2-atom Ir cluster on clean Si(100), p(2×2) asymmetric-dimer reconstruction (energetically lowest form found, including reactive binding to the surface) was studied in PBEsol (remark: the same calculation in r2SCAN+rVV10 missed its lab check; may include a change of the surface itself; an atom lies within the surface; it reacts with the surface, and a lower structure may well be missing), where its formation energy per metal atom (reference: bulk metal) equals 0.32 eV and its average binding energy per atom of the supported cluster, free-atom reference (positive = bound) equals 8.05 eV.

a 6-atom Mo cluster on bare Ti-terminated TiN(111) (lowest-energy structure found, unreacted with the surface) was studied in PBEsol (remark: the same calculation in r2SCAN+rVV10 missed its lab check; a larger cell may hold a lower, longer shape; the slab's magnetism may be an artefact), where its formation energy per metal atom (reference: bulk metal) equals 0.97 eV, its average binding energy per atom of the supported cluster, free-atom reference (positive = bound) equals 6.15 eV, its energy cost of dividing into two surface-bound clusters with 4 and 2 atoms equals 0.92 eV and its energy cost of dividing into two surface-bound clusters with 3 and 3 atoms equals 1.49 eV.

a 3-atom Ni cluster on α-cristobalite SiO2(101) with 4.9 F per nm² (lowest form found, unreacted with the surface) was studied in r²SCAN+rVV10 (remark: this method missed its lab check; an atom lies within the surface; rests on an intact structure that is metastable against reacting with the surface), where its formation energy per metal atom (reference: bulk metal) equals 2.80 eV and its average binding energy per atom of the supported cluster, free-atom reference (positive = bound) equals 2.05 eV.

Within rev-vdW-DF2, a 3-atom Ag cluster on a free monolayer of MoS2, with one top S in 16 missing (lowest form found, unreacted with the surface) (remark: the same calculation in r2SCAN+rVV10 missed its lab check) is found to have a formation energy per metal atom (reference: bulk metal) of 0.83 eV and an average binding energy per atom of the supported cluster, free-atom reference (positive = bound) of 1.93 eV.